Calculated properties

Crystal	System	Functional	Remark	Result
free-standing (-101) slab of monoclinic (P21/c) HfO<sub>2</sub> with 8 cation layers	with 1 × (3 O replaced by 2 N) on each face per 35 Å² cell	r²SCAN+rVV10	not checked against measurements; the k-mesh can miss a band edge	ionization energy averaged over both surfaces 6.47 eV; mean of the top- and bottom-surface EAs 2.27 eV; calculated band gap E<sub>g</sub> (counting any surface states) 4.19 eV
a free-standing (111) film of 5 cation layers cut from polar orthorhombic (Pca21) ZrO2	polar axis c, with 1 × (3 O replaced by 2 N) on each face per 46 Å² cell	r²SCAN+rVV10	not checked against measurements; it may have no barrier to the lower form; only metastable; the k-mesh can miss a band edge	surface ionization energy at the positive end of the polarization 6.30 eV; VBM depth below the vacuum level of the negative polar face 6.13 eV; electron affinity (positive polarization face) 2.75 eV; electron affinity E<sub>vac</sub> − E<sub>C</sub> on the side with negative bound polarization charge 2.58 eV; calculated band gap E<sub>g</sub> (counting any surface states) 3.55 eV
t-Hf<sub>0.5</sub>Zr<sub>0.5</sub>O<sub>2</sub> (112) slab in vacuum (P42/nmc, 8 cation layers)	indexed on a 3.6 × 3.6 × 5.2 Å cell, Hf and Zr in alternate planes, with 3 HF taken up on each face per 37 Å² cell	r²SCAN+rVV10	not checked against measurements; it may have no barrier to the lower form; sensitive to the arrangement of H; only metastable; the k-mesh can miss a band edge	ionization energy averaged over both surfaces 7.76 eV; mean of the top- and bottom-surface EAs 2.92 eV; calculated band gap E<sub>g</sub> (counting any surface states) 4.85 eV